1. CaLaAlSi<sub>2</sub> (space group Pnma): GGA-PBEsol modulus of rigidity 50 GPa, E 121 GPa
2. Y<sub>3</sub>InO (space group Pm-3m): r²SCAN modulus of rigidity 51 GPa, E 127 GPa
3. YTcRu (space group Ima2): r²SCAN modulus of rigidity 37 GPa, E 103 GPa
4. TlAgZn2As2S6 (space group I222): r²SCAN modulus of rigidity 17 GPa, E 45 GPa
5. PtSi<sub>3</sub>P<sub>4</sub> (space group I-42m): r²SCAN modulus of rigidity 58 GPa, E 149 GPa
6. Y2Si3O3N4 (space group P-421m): r²SCAN modulus of rigidity 102 GPa, E 255 GPa
7. YGe<sub>2</sub> (space group Cmcm): r²SCAN modulus of rigidity 50 GPa, E 124 GPa
8. tetragonal AgInSe<sub>2</sub>: r²SCAN+rVV10 modulus of rigidity 12 GPa, E 34 GPa
9. Sr<sub>4</sub>Ga<sub>8</sub>Ge<sub>15</sub> (space group R3): r²SCAN+rVV10 modulus of rigidity 34 GPa, E 86 GPa
10. SrCuZn<sub>2</sub> (space group R-3m): GGA-PBEsol modulus of rigidity 22 GPa, E 58 GPa
11. Cu<sub>3</sub>TaSe<sub>2</sub>S<sub>2</sub> (space group Cmm2): r²SCAN modulus of rigidity 26 GPa, E 64 GPa
12. ScGa2RhO6 (space group R-3m): r²SCAN modulus of rigidity 96 GPa, E 252 GPa
13. WAsS (space group R-3m): r²SCAN+rVV10 modulus of rigidity 40 GPa, E 101 GPa
14. KRuO3 (space group P63/mmc): r²SCAN modulus of rigidity 65 GPa, E 169 GPa
15. Zr<sub>2</sub>Co<sub>2</sub>SnTe (space group P-4m2): r²SCAN+rVV10 modulus of rigidity 84 GPa, E 212 GPa
16. Ca<sub>2</sub>Y<sub>6</sub>SbSe<sub>7</sub> (space group Fm-3m): GGA-PBEsol modulus of rigidity 45 GPa, E 111 GPa
17. In2SiCl6 (space group Fm-3m): r²SCAN+rVV10 modulus of rigidity 11 GPa, E 29 GPa
18. In<sub>2</sub>AlF<sub>9</sub> (space group P321): r²SCAN modulus of rigidity 40 GPa, E 98 GPa
19. La<sub>2</sub>AgSi<sub>3</sub> (space group P-6m2): LDA modulus of rigidity 38 GPa, E 101 GPa
20. K<sub>6</sub>Hf<sub>2</sub>TiTe<sub>6</sub>Cl<sub>3</sub> (space group P-31m): r²SCAN+rVV10 modulus of rigidity 19 GPa, E 47 GPa
21. Lu<sub>3</sub>Au<sub>3</sub>Sb<sub>4</sub> (space group I-43d): r²SCAN+rVV10 modulus of rigidity 45 GPa, E 116 GPa
22. Mg<sub>2</sub>FeIrO<sub>6</sub> (space group R3): r²SCAN modulus of rigidity 82 GPa, E 213 GPa
23. V<sub>3</sub>W (space group R-3m): GGA-PBEsol modulus of rigidity 52 GPa, E 145 GPa
24. Zr<sub>2</sub>Si<sub>3</sub> (space group I-4m2): r²SCAN modulus of rigidity 102 GPa, E 244 GPa